Simulation summary

- single N atom adsorbed on graphene: r²SCAN+rVV10 d_min(adatom–C) at the lowest-energy adsorption site 1.46 Å, height h at the preferred adsorption site, above the top atom of the clean surface 1.68 Å, Bader charge q in the most favorable site -0.56 e, unsigned Hirshfeld spin moment of the adatom in its ground-state adsorption site 0.76 μ_B
- single copper adatom on a bare TaC(100) surface: r²SCAN+rVV10 nearest C neighbor distance in the transition-state geometry of the most favorable hop 2.52 Å, vertical distance above the clean surface's outermost atom at the saddle of the minimum-barrier hop 1.92 Å, atoms-in-molecules (AIM) charge at the saddle point of the minimum-barrier hop -0.16 e, absolute Hirshfeld spin moment of the adatom at the saddle point of the easiest hop 0.00 μ_B